DFT results

NbSeS (P63mc) by r2SCAN+rVV10 → calculated density 5.40 g/cm³, decomposition energy ΔEd (compound minus competing phases) 10 meV per atom, cohesive energy 5.30 eV atom⁻¹, density of states at the Fermi level 0.44 per eV per atom
NbAs2S2 (R3m, no. 160) by r2SCAN+D3 → total magnetic moment per atom 0.00 Bohr magnetons per atom
Au2Cs2Cl5 (P-1, no. 2) by rev-vdW-DF2 → volume 32.4 Å^3/atom
Ga3LiNa2I12 (I-4, no. 82) by a fit to the RPA's screening (on r2SCAN's bands) → range-separation parameter 1.10 Å⁻¹
orthorhombic Cu2BaS2 by DFT (r2SCAN) → total magnetic moment per atom 0.00 Bohr magnetons per atom
BaGeB2O6 (R-3, no. 148) by DFT (r2SCAN) → total magnetic moment per atom 0.00 Bohr magnetons per atom
lithium tetrahydridogallate (I4_1/a, no. 88) by r2SCAN+rVV10 → E_form -0.12 eV atom⁻¹
Hf7O10F8 (Pc) by HSE06, of the electrons alone, at long wavelengths → double refraction 0.179, index of refraction 1.762
cesium hexafluorotantalate(V) (R-3, no. 148) by DFT (r2SCAN) → calculated density 4.89 g/cm³
cubic perovskite CsCaCl3 (Pm-3m) by r2SCAN, of the electrons alone, at long wavelengths → index of refraction 1.622, double refraction 0.000 [experiment: refractive index = 1.603 (at 589 nm)]
ScLaN2 (R-3m, no. 166) by r2SCAN+rVV10 → E_form -1.73 eV atom⁻¹
HgSrO2 (R-3m, no. 166) by DFT (r2SCAN) → calculated density 6.58 g/cm³, decomposition energy ΔEd (compound minus competing phases) -161 meV per atom, cohesive energy 3.84 eV atom⁻¹